Simulation summary

hexagonal lanthanum(III) oxide (space group P-3m1), substitutional Y on the La site paired with substitutional Y on the La site, charge -1, spin 1/2, about C1 symmetry, nucleus: La with 7 O at 2.31 to 2.77 Å, 6.65 Å from the atom with the most spin / HSE06 (remark: the defect's images may have set the spin's place; the isotropic part lacks core polarization) / isotropic HFCC for lanthanum-139 15.1 MHz / lanthanum-139 axial hyperfine parameter b (with A∥ = a + 2b) -0.28 MHz